Calculated properties

Calculations on Ge4Si3C in Pm, no. 6 with DFT-PBEsol yield a density of states within about 0.4 eV of the Fermi level of 0.169 states/eV per atom.

Calculations on Sn2TiZrBa4O12 in I4/mmm, no. 139 with rigid-ion Morse (force field) yield a transverse speed of sound in a polycrystal of 3.707 km/s and an elastic Debye temperature of 510.4 K.

Calculations on a (100) surface slab of ReVSi4 (~8 Å thick ({001} of the parent tetragonal lattice)) with DFT-r2SCAN yield a work function of 4.54 eV.

With DFT-PBEsol, we obtain for GaAlInSbAs2 in C2, no. 5 an energy of formation of -0.21 eV per atom.